TlFeBr3 (001) surface [Pnma], film 15.1 angstroms in thickness by r2SCAN+rVV10 => calculated energy band gap 1.1 eV
Ti2Ru3Ga [P4/mmm] by vdW-DF-C09 => calculated energy band gap 0.0 eV
Mg2STe [R3m], (11-20) surface, 12.8 Å film by DFT-PBEsol => calculated energy band gap 2.1 eV
ordered K0.5Na0.5TlO (010) surface [Cm], film 5.3 angstroms in thickness by SOGGA => calculated energy band gap 0.9 eV